Calculated properties

Calculations on a substitutional aluminum impurity at the iron site (AlFe) in BaLa2FeS5 [I4/mcm] (1/4 substitution) with r2SCAN yield a substitution energy E_sub of -1.52 eV.